Computed values

orthorhombic Ag$_2$Cu$_7$ [Immm] by r²SCAN+D4 => formation energy from the elements 0.06 eV atom⁻¹
monoclinic ordered Cd$_{0.5}$Hg$_{0.5}$Se [Cm] by WC => formation energy from the elements -0.38 eV atom⁻¹
BaSrAgBi [F-43m] by GAM (remark: doubtful: it includes the strain energy of another functional's geometry) => formation energy from the elements -0.39 eV atom⁻¹
tetragonal BaZnS$_2$ [P4$_2$/m] by PBEsol => formation energy from the elements -1.38 eV atom⁻¹
CrPd5Au6 [Immm] by optPBE-vdW (remark: not the ground state; doubtful: it includes the strain energy of another functional's geometry) => formation energy from the elements -0.06 eV atom⁻¹
monoclinic In$_6$PAs$_5$ [Cm] by SCAN (remark: doubtful: it includes the strain energy of another functional's geometry) => formation energy from the elements -0.34 eV atom⁻¹
Sc3Pt4In [R-3m] by PET-OMat-S (machine-learned potential) => formation energy from the elements -1.08 eV atom⁻¹
Ta3Mo2Rh [Cmmm] by vdW-DF-cx (remark: doubtful: it includes the strain energy of another functional's geometry) => formation energy from the elements -0.31 eV atom⁻¹
W2Pt2AgAu [Imma] by PBEsol => formation energy from the elements -0.14 eV atom⁻¹
hexagonal TaWGe [P$\bar{6}$2m] by PBEsol => formation energy from the elements -0.19 eV atom⁻¹
carlfriesite (CaTe$_3$O$_8$) by HSE06 => formation energy from the elements -1.39 eV atom⁻¹
monoclinic K$_2$TeBr$_4$I$_2$ [C2/m] by PBEsol => formation energy from the elements -1.10 eV atom⁻¹
tetragonal HfAlC$_2$ [P4/mmm] by PET-OMat-S (machine-learned potential) => formation energy from the elements -0.12 eV atom⁻¹
orthorhombic Hf$_{10}$ZrTiSn$_4$Ge$_2$ [Imm2] by LDA (remark: doubtful: it includes the strain energy of another functional's geometry) => formation energy from the elements -0.51 eV atom⁻¹
monoclinic NiNb$_2$S$_4$Se$_2$ [C2/m] by HSE06+D3(BJ) (remark: doubtful: it includes the strain energy of another functional's geometry) => formation energy from the elements -0.97 eV atom⁻¹
cubic YScAgCu [F$\bar{4}$3m] by r2SCAN => formation energy from the elements -0.24 eV atom⁻¹